Compound, Case, Functional, Remark, C_Q (e²qQ/h) of ⁶⁷Zn [MHz]
InGaZnO4 in the amorphous state, "Zn atom (bonded to 4 O; 2.63 Å from the defect) at an O vacancy (charge +2; the missing O was bonded to 2 In, 1 Ga and 1 Zn; nearest metals Ga at 2.1 Å, In at 2.4 Å, Zn at 2.6 Å, In at 2.8 Å and Zn at 3.2 Å)", LAK on r2SCAN geometries, such values missed their lab check; a learned potential made the glass; includes a lasting rearrangement of the glass, 29.3